First-principles data

amorphous SiO$_2$ film surface with an areal OH density of 4.1/nm², MoO2Cl2 adsorbed on a full inhibitor layer of pinacolborane (bound by HBpin + H* → BC6H12O2* + H2; 2.8 per nm²), less one molecule per cell,, 1.45 nm² cell / transition-state theory on r2SCAN+rVV10 (remark: not checked against measurements; one patch of a glass that a learned potential made; the slab has a lower form; with estimated vibrations) / activation energy of non-dissociative desorption at 400 °C (Arrhenius): 0.49 eV / log10 A (s⁻¹), molecular desorption, 400 °C: 16.4 / log10 of the first-order rate constant for molecular desorption in s⁻¹ at 250 °C: 11.7 / log10 of the first-order rate constant for molecular desorption in s⁻¹ at 400 °C: 12.7